DFT results

Within ωB97X-D3(BJ), gas-phase ligand exchange between SiHCl3 and Al(C2H5)3 to form SiHCl2CH2CH3 and Al(C2H5)2Cl is found to have a reacting Si-Cl bond length in reactant 1 of 2.03 Å, a Mayer bond order in reactant 1 of the Si–Cl bond involved in the reaction of 1.22, a Si Hirshfeld charge (first reactant) of 0.35 e, a r(Al-C) for the reacting bond of reactant 2 of 1.96 Å, a Mayer bond order (MBO) of the reactive Al–C bond in the second reactant of 1.03 and a Hirshfeld partial charge on the Al atom of the second reactant of 0.57 e.
Within rev-vdW-DF2//r²SCAN+rVV10, HfCl4 adsorbed on a full inhibitor layer of benzenethiol (bound by PhSH → C6H5* + S* + ½ H2; 1.9 per nm²), less one molecule per cell, on clean (0001) surface of ruthenium (in-plane cell area 1.57 nm²) (remark: not checked against measurements) is found to have a molecular adsorption energy, E(surface + molecule) − E(surface) − E(molecule) of -2.36 eV.